Calculated properties

As1 K1 Te2 [#166]; r²SCAN+rVV10; calculated band gap 1.03 eV
Cl1 Eu1 H1 O1 [#160]; r²SCAN+rVV10; calculated band gap 0.58 eV
TlSc2F7 [C2/m]; HSE06; calculated band gap 6.09 eV
LiCo2FeS4 [C2]; r²SCANh; calculated band gap 1.56 eV